First-principles data

amorphous HfO2 with 6.7 OH per 100 Å² of surface, (cyclopentadienyl)trimethoxohafnium adsorbed on a full inhibitor layer of acetylacetone (enol) (bound by Hacac + OH* → C5H7O2* + H2O; 3.3 per nm²), 1.19 nm² of surface per supercell
functional: HSE06-D3(BJ)//r2SCAN+rVV10
remark: not checked against measurements; one patch of a glass that a learned potential made
molecular adsorption energy (negative if bound): -0.72 eV

bare TiN(100) surface, H2 adsorbed on a full inhibitor layer of methanethiol (bound by MeSH → CH3S* + ½ H2; 6.2 per nm²), 1.78 nm² of surface per supercell
functional: r2SCAN+rVV10
remark: this method missed its lab check on layers' densities and losses
molecular adsorption energy (negative if bound): -0.14 eV